Simulation summary

We ran TM on Ag2TeBr6 (space group R-3, rhombohedral) (remark: doubtful) and found that its mean electron mass is 0.90 electron masses.